BaIrPdO₆ (112̄0) surface (space group P312), 10.5 Å thick; HSE06 (remark: doubtful); computed band gap: 0.91 eV
Co₅Pt₆Ni (space group Immm); PBEsol+DMFT; computed band gap: 0.00 eV
Sc2Co2Si (space group C2/c), (010) surface, 10.0 Å film; HSE12s; computed band gap: 0.00 eV
MgAg₃ZnGa (space group P2₁/m); HSE06; computed band gap: 0.00 eV
Mg₂Nb₂O₇ (010) surface (space group C2/m), 8.7 Å thick; N12-SX; computed band gap: 5.54 eV
TiZn₃, thin film exposing the (0001) face, ≈8-Å-thick layer; HSE06; computed band gap: 0.00 eV
Sc₄Ag₂HgAl (space group C2/m); LDA; computed band gap: 0.00 eV
HfTiSe4, sheet; HSEsol; computed band gap: 0.55 eV
Cs2HgF6 (space group Fm-3m); GGA-PBEsol; computed band gap: 0.00 eV
In₄PSb₃ (112̄0) surface (space group R3m), 9.0 Å thick; r2SCAN+D3(BJ); computed band gap: 1.12 eV
In₂GaAl₂As₅ (100) surface (space group C2), 9.2 Å thick; r2SCAN-L; computed band gap: 1.01 eV
Cs3GaF6 (space group R-3), (11-20) surface, 6.7 Å film; HISS+SOC; computed band gap: 7.62 eV
K₂Ti₂O₅ (010) surface (space group C2/m), 5.7 Å thick; r²SCAN; computed band gap: 4.08 eV
TiAlCl₆ (space group R3̄); r²SCAN; computed band gap: 0.00 eV
Ag₂GeTe₃ (space group Cmc2₁); B3PW91; computed band gap: 1.03 eV; vs experiment: Ag2GeTe3 (phase not stated): band gap 0.25 eV (existence of the compound disputed)
WAl3 (space group Fmmm); OFR2; computed band gap: 0.00 eV
CsNaPH (112̄0) surface (space group P3m1), 15.2 Å thick; HSE06; computed band gap: 1.55 eV
NbAu₂ (space group P6/mmm); HSEsol+SOC; computed band gap: 0.00 eV
LiBaP (space group P6₃/mmc); MS2; computed band gap: 1.30 eV
YMn₃Al₃GaO₁₂ (space group R3̄); HSE06 (remark: not the ground state); computed band gap: 4.45 eV
BaCa₃Pd, thin film exposing the (101̄0) face, ca. 14 Å thick, in the ordered crystal's own setting; HISS; computed band gap: 0.00 eV
Cs₂SeCl₆ (110) surface (space group Fm3̄m), 3.6 Å thick; HSE06; computed band gap: 3.91 eV
RuNiGeSi (space group P21), (001) surface, 13.9 Å film; r²SCAN; computed band gap: 0.00 eV
TaRuCoZn (110) surface (space group F4̄3m), 12.7 Å thick; HSE06; computed band gap: 0.00 eV